DFT results

* gaseous TiF4(NHMe2)⁻, doublet, anion of: (dimethylamine)tetrafluorotitanium: ωB97X-D3(BJ) largest fluorine–titanium–nitrogen bond angle 176 degrees
* gaseous TiF3(NMe2), name: (dimethylamido)trifluorotitanium: ωB97X-D3(BJ) largest fluorine–titanium–nitrogen bond angle 108 degrees
* gaseous TiF4(NMe3)⁻, doublet, anion of: tetrafluoro(trimethylamine)titanium: ωB97X-D3(BJ) largest fluorine–titanium–nitrogen bond angle 175 degrees